First-principles data

r²SCAN ΔSCF on r²SCAN+rVV10 geometries gives a surface O atom (bonded to H and Zn; accepting an H bond from O; 0.6 Å above the adsorbate-free surface's top heavy atom) beside intact adsorbed SiMe3(NMe2) on (0001) face of wurtzite-structure ZnO after hydroxylation, carrying 5.6 OH bridges per nm² (adsorbate coverage of 0.92 per nm²) (remark: its lab check passed, but had no case like this; the slab has an unscreened polarization field; a bond of the surface opens) an O 1s XPS shift due to final-state effects, measured from the substrate's own peak of 1.12 eV.